DFT results

| crystal | symmetry | theory | result |
|---|---|---|---|
| A15 PtTa₃ | - | r²SCAN | main component Vzz of the EFG tensor at Ta 10.1 ×10²¹ V/m²; EFG asymmetry (Ta) 0.00; magnitude of CQ(Ta) 775 MHz; highest-frequency Ta NQR line 166 MHz; main component Vzz of the EFG tensor at Pt 0.00 ×10²¹ V/m² |
| Fr2NaYF6 | Fm-3m | r²SCAN | main component Vzz of the EFG tensor at Fr 0.00 ×10²¹ V/m²; main component Vzz of the EFG tensor at Na 0.00 ×10²¹ V/m²; main component Vzz of the EFG tensor at Y 0.00 ×10²¹ V/m²; main component Vzz of the EFG tensor at F 1.46 ×10²¹ V/m²; EFG asymmetry (F) 0.00 |
| B₂Gd₂GeO₈ | Pbcn | r²SCAN | main component Vzz of the EFG tensor at Gd 21.2 ×10²¹ V/m²; EFG asymmetry (Gd) 0.48; magnitude of CQ(Gd) 652 MHz; highest-frequency Gd NQR line 338 MHz; main component Vzz of the EFG tensor at Ge -5.75 ×10²¹ V/m²; EFG asymmetry (Ge) 0.37 |
| strontium calcium molybdenum oxide Sr₂CaMoO₆ | Pmmn | r²SCAN | main component Vzz of the EFG tensor at Sr -3.32 ×10²¹ V/m²; EFG asymmetry (Sr) 0.90; magnitude of CQ(Sr) 24.5 MHz; highest-frequency Sr NQR line 3.79 MHz; main component Vzz of the EFG tensor at Ca 1.27 ×10²¹ V/m²; EFG asymmetry (Ca) 0.91 |
| AgGdO₁₂P₄ | P2₁/c | r²SCAN | main component Vzz of the EFG tensor at Ag 4.45 ×10²¹ V/m²; EFG asymmetry (Ag) 0.60; main component Vzz of the EFG tensor at Gd 10.5 ×10²¹ V/m²; EFG asymmetry (Gd) 0.68; magnitude of CQ(Gd) 323 MHz; highest-frequency Gd NQR line 173 MHz |
| AuITe₂ | Pmma | r2SCAN+rVV10 | main component Vzz of the EFG tensor at Te 33.8 ×10²¹ V/m²; EFG asymmetry (Te) 0.10; main component Vzz of the EFG tensor at I 16.8 ×10²¹ V/m²; EFG asymmetry (I) 0.98; magnitude of CQ(I) 280 MHz; highest-frequency I NQR line 74.2 MHz |
| Ag₂O₇P₂Pd | C2/c | r²SCAN | main component Vzz of the EFG tensor at Ag 7.80 ×10²¹ V/m²; EFG asymmetry (Ag) 0.80; main component Vzz of the EFG tensor at P 5.24 ×10²¹ V/m²; EFG asymmetry (P) 0.47 |
| francium yttrium silver fluoride Fr₂YAgF₆ | Fm-3m | r²SCAN | main component Vzz of the EFG tensor at Fr 0.00 ×10²¹ V/m²; main component Vzz of the EFG tensor at Ag 0.00 ×10²¹ V/m²; main component Vzz of the EFG tensor at Y 0.00 ×10²¹ V/m²; main component Vzz of the EFG tensor at F 2.80 ×10²¹ V/m²; EFG asymmetry (F) 0.00 |
| rubidium sodium scandium bromide RbNa₂ScBr₆ | R3 | r2SCAN+rVV10 | main component Vzz of the EFG tensor at Rb 2.29 ×10²¹ V/m²; EFG asymmetry (Rb) 0.00; magnitude of CQ(Rb) 7.40 MHz; highest-frequency Rb NQR line 3.70 MHz; main component Vzz of the EFG tensor at Sc -0.38 ×10²¹ V/m²; EFG asymmetry (Sc) 0.00 |
| MgO₆TeZn₂ | C2/c | r²SCAN | main component Vzz of the EFG tensor at Mg 2.97 ×10²¹ V/m²; EFG asymmetry (Mg) 0.15; magnitude of CQ(Mg) 14.3 MHz; highest-frequency Mg NQR line 4.27 MHz; main component Vzz of the EFG tensor at Zn 6.11 ×10²¹ V/m²; EFG asymmetry (Zn) 0.62 |
| Sr₃Ga₄Al₂ intermetallic | C2/m | r²SCAN | main component Vzz of the EFG tensor at Al 1.56 ×10²¹ V/m²; EFG asymmetry (Al) 0.44; magnitude of CQ(Al) 5.53 MHz; highest-frequency Al NQR line 1.60 MHz |
| Sr3Cu2Al9 | Immm | r²SCAN | main component Vzz of the EFG tensor at Cu -0.84 ×10²¹ V/m²; EFG asymmetry (Cu) 0.29; magnitude of CQ(Cu) 4.47 MHz; highest-frequency Cu NQR line 2.27 MHz |